{"compound": "Si: silicon with 3 Si and 1 H added, in charge state +1, structure f4a220", "method": "PBEsol", "energy relative to the starting structure [eV]": -0.72}